Simulation summary

Ru2SrSiGe in No. 107
functional: DFT-r2SCAN
volume per atom: 19 Å³/atom

SnIn2CdO6 in No. 148
functional: DFT-r2SCAN
K0: 142 GPa

MgCN2 (magnesium cyanamide) in No. 166, uniaxially strained by -3% along [11-20]
functional: HSE06+BSE
lowest direct exciton binding energy: 1.614 eV
refractive index at 589 nm including excitonic effects: 1.930

Sn3CdCaO8 in No. 8
functional: DFT-r2SCAN
formation energy: -2.0 eV/atom

GaInAg2SeTe3 in No. 1
functional: MACE-MPA-0 (machine-learned potential)
remark: without LO-TO splitting
ω_max(Γ): 197 1/cm

WInScO6 in No. 163
functional: DD-RSH-CAM
calculated lowest direct bandgap: 5.336 eV

Cs2TaNbO6 in Amm2
functional: DFT-HSE06
calculated energy gap: 4.6 eV

In3Ga3PAs5 in Pmm2
functional: PET-OMAD-S (machine-learned potential)
lowest ω_opt(Γ) (< 0 if imaginary): 42.30 1/cm

Mg2Ca2Sr2SbAsP2 in No. 8
functional: DFT-HSE06
mass density: 3.491 g cm⁻³
mean distance to the closest neighbouring atom: 2.831 Å
a-axis length: 17.37 Å
b-axis lattice constant: 4.412 Å
lattice parameter c: 6.985 Å
interaxial angle β in the conventional cell: 90.25 degrees

RbTaO3 in R-3
functional: DFT-HSE06
calculated lowest direct bandgap: 6.067 eV

GaBrI2 in No. 12
functional: r2SCAN+D3(BJ)
remark: doubtful
hole effective mass mh* harmonically averaged over directions: 1.349 m_e

LaYO3 (lanthanum yttrium oxide) in No. 194
functional: SevenNet-0+D3(BJ) (machine-learned potential)
formation energy: -3.6 eV/atom

KF2H in No. 194
functional: DFT-PBEsol
static dielectric constant: 4

Mn3MgSe2Te2 in No. 156, P = 8 GPa
functional: DFT-HSE06
net magnetic moment μ: 1.7 μB per atom

Nb2InLuO8 in No. 8
functional: r2SCAN+D3(BJ)-ATM
hole effective mass mh* harmonically averaged over directions: 3.304 m_e

Ag2Ba2SeTeF2 in No. 99, biaxially strained by +3% in the (100) plane
functional: DFT-HSE06
lowest ω_opt(Γ) (< 0 if imaginary): 36.81 1/cm

MgIrAgAl in F-43m
functional: MACE-MPA-0 (machine-learned potential)
remark: without LO-TO splitting
ω_max(Γ): 287 1/cm

GaInSrSe4 in No. 23
functional: rMS-RPBEl
formation energy: -1.0 eV/atom

Ga2Al3N5 in Imm2
functional: DFT-r2SCAN
formation energy: -1.3 eV/atom

AlLuLa2S6 in No. 146
functional: DFT-PBEsol
elastic Debye temperature θD: 258.4 K

CdAg2GeTe2Se2 in No. 5
functional: MACE-MPA-0 (machine-learned potential)
polycrystalline shear modulus in the Voigt-Reuss-Hill approximation: 11.73 GPa
VRH-averaged elastic modulus E: 31.86 GPa
ω_max(Γ) of the simulation cell: 213.3 1/cm
ΔH_mix relative to Ag2CdGeTe4 (I-42m) and Ag2CdGeSe4 (I-42m): -1.414 meV/atom
νH: 0.358
longitudinal acoustic velocity (polycrystalline average): 3.086 km/s

B2NP in No. 156, biaxially strained by +2% in the (10-10) plane
functional: PET-OMAD-S (machine-learned potential)
remark: without LO-TO splitting
ω_max(Γ): 907 1/cm

PdKRbBr4 in No. 47
functional: DFT-r2SCAN
remark: without LO-TO splitting
ω_max(Γ): 245 1/cm

ordered ZnS0.6Te0.4 in No. 160
functional: DFT-HSE06
calculated energy gap: 1.2 eV

SrMgCu2Hg2 in P-3m1
functional: DFT-PBEsol
elastic tensor component C33: 72.51 GPa
elastic tensor component C44: 19.02 GPa
νH: 0.331
longitudinal acoustic velocity (polycrystalline average): 3.259 km/s
transverse elastic wave velocity in the polycrystal: 1.637 km/s
elastic Debye temperature θD: 197.9 K

Au2CuPS4 in I-4
functional: DFT-r2SCAN
hole effective mass mh* harmonically averaged over directions: 0.712 m_e

ZnCd6S7 in No. 160
functional: BEEF-vdW
hole effective mass mh* harmonically averaged over directions: 0.357 m_e

HfAg2BaSe3S in No. 1
functional: DFT-PBEsol
directionally averaged long-wavelength refractive index: 2.775

WHfNa2O6 in No. 148
functional: DFT-PBEsol
calculated energy gap: 2.4 eV

Sr2TiSnO6 in I4/m
functional: revM06
calculated lowest direct bandgap: 7.060 eV

Au2RbKCs2P2 in No. 6, P = 4 GPa
functional: DFT-HSE06
calculated lowest direct bandgap: 1.318 eV

AlInSe3 in No. 161
functional: DFT-PBEsol
remark: without LO-TO splitting
ω_max(Γ): 287 1/cm